Calculated properties

Cu (space group Fm-3m), (111) cleavage through a layer of substitutional Al on Cu sites, 18.09 Al per nm² or 1 per primitive cell of the plane, neutral cell, cut between atomic planes 2.06 Å apart by PBEsol on rescaled r2SCAN geometries (remark: not checked against measurements) → change in work of separation per Al solute atom vs. the undoped crystal, without surface relaxation -0.21 eV, rigid-block cohesive strength estimated at the separation of maximum traction in r2SCAN 20.5 GPa, relative change in maximum cleavage stress with respect to the pristine crystal, estimated at the separation where the r²SCAN traction peaks -13.6 %